First-principles data

According to HSE06 with r2SCAN's spin-orbit shift, BN on MoS2 has a computed E<sub>g</sub>(MoS<sub>2</sub>) of 2.07 eV and a computed E<sub>g</sub>(BN) of 5.65 eV.

At the HSE06 with r2SCAN's spin-orbit shift level, PtSeS on Mo0.5W0.5S2 shows a computed E<sub>g</sub>(Mo<sub>0.5</sub>W<sub>0.5</sub>S<sub>2</sub>) of 2.05 eV and a computed E<sub>g</sub>(PtSeS) of 2.11 eV.

According to HSE06 with r2SCAN's spin-orbit shift, HfNCl on SnSe2 has a computed E<sub>g</sub>(SnSe<sub>2</sub>) of 1.45 eV and a computed E<sub>g</sub>(HfNCl) of 3.37 eV.

At the HSE06 with r2SCAN's spin-orbit shift level, MgAl2Se4 on MoSe2 shows a computed E<sub>g</sub>(MoSe<sub>2</sub>) of 1.79 eV and a computed E<sub>g</sub>(MgAl<sub>2</sub>Se<sub>4</sub>) of 2.10 eV.

According to HSE06 with r2SCAN's spin-orbit shift, Bi<sub>2</sub>Te<sub>3</sub>/In2Se3-oct bilayer has a computed E<sub>g</sub>(In<sub>2</sub>Se<sub>3</sub>-oct) of 1.50 eV.

At the HSE06 with r2SCAN's spin-orbit shift level, MgBr<sub>2</sub>/HfNCl bilayer shows a computed E<sub>g</sub>(HfNCl) of 3.37 eV and a computed E<sub>g</sub>(MgBr<sub>2</sub>) of 5.90 eV.

At the HSE06 with r2SCAN's spin-orbit shift level, Mo0.5W0.5Se2 on WSe2 shows a computed E<sub>g</sub>(WSe<sub>2</sub>) of 1.72 eV and a computed E<sub>g</sub>(Mo<sub>0.5</sub>W<sub>0.5</sub>Se<sub>2</sub>) of 1.76 eV.

According to HSE06 with r2SCAN's spin-orbit shift, PtSe2 on MoTe2 has a computed E<sub>g</sub>(MoTe<sub>2</sub>) of 1.37 eV and a computed E<sub>g</sub>(PtSe<sub>2</sub>) of 1.74 eV.